{"formula": "Co2O(PO4)", "sg": "P4122", "xc": "r2SCAN+U", "average volume per atom [Å³ per atom]": 10.9}
{"formula": "Dy3Au4Si4", "sg": "Immm", "xc": "r²SCAN", "average volume per atom [Å³ per atom]": 19.5}
{"formula": "IrSeBr", "sg": "R-3", "xc": "r2SCAN+rVV10", "average volume per atom [Å³ per atom]": 21.8}
{"formula": "CaCo2MnO6", "sg": "P-6c2", "xc": "r²SCAN", "average volume per atom [Å³ per atom]": 11.3}